Q: What does rev-vdW-DF2 give for RhCp(CO)2 adsorbed on Rh(111) precovered with 5.1 H per nm² (surface cell area 1.57 nm²)?
A: The minimum Rh(ads)-Rh(surf) bond distance is 2.63 Å, the minimum bond length from adsorbed-species carbon to surface rhodium is 1.93 Å, the longest intra-adsorbate Rh-C bond length is 2.31 Å, the maximum C–C bond distance in the adsorbate is 1.44 Å and the C–O bond distance in the adsorbate is 1.18 Å.